First-principles data

* CaRhO3 (Cmcm): r2SCAN rigidity modulus 85 GPa, elastic modulus (E) 219 GPa
* GdFe$_{4}$B (#191): r2SCAN rigidity modulus 85 GPa, elastic modulus (E) 213 GPa
* Y$_{2}$GeAs (#63): r²SCAN+rVV10 rigidity modulus 54 GPa, elastic modulus (E) 133 GPa
* Sr8Sc4Ga4O19 (Cm): r2SCAN rigidity modulus 61.9 GPa, elastic modulus (E) 157 GPa
* La$_{2}$Pt$_{3}$P (#166): r2SCAN rigidity modulus 50 GPa, elastic modulus (E) 134 GPa
* CaAl2P2 (P63/mmc): r²SCAN+rVV10 rigidity modulus 52 GPa, elastic modulus (E) 127 GPa
* Ba$_{3}$Pd$_{6}$Tl$_{5}$ (#71): r2SCAN rigidity modulus 14 GPa, elastic modulus (E) 40 GPa
* CaMgCu$_{10}$ (#47): r2SCAN rigidity modulus 48 GPa, elastic modulus (E) 125 GPa
* BaSb (#189): r2SCAN rigidity modulus 15 GPa, elastic modulus (E) 39 GPa
* FeCoSn$_{2}$ (#10): PBEsol rigidity modulus 61 GPa, elastic modulus (E) 159 GPa
* In$_{2}$Te (#164): r2SCAN rigidity modulus 16 GPa, elastic modulus (E) 41 GPa
* Pd$_{4}$Cu$_{5}$Al (#2): r2SCAN rigidity modulus 55 GPa, elastic modulus (E) 148 GPa
* zinc pyroarsenate (#12): r2SCAN rigidity modulus 23 GPa, elastic modulus (E) 66 GPa
* Mg$_{2}$ZnAl$_{3}$ (#194): r2SCAN rigidity modulus 29 GPa, elastic modulus (E) 77 GPa
* SrSn(PO$_{4}$)$_{2}$ (#15): r2SCAN rigidity modulus 46 GPa, elastic modulus (E) 115 GPa
* BaAgIn4 (Cmcm): PBEsol rigidity modulus 23 GPa, elastic modulus (E) 59 GPa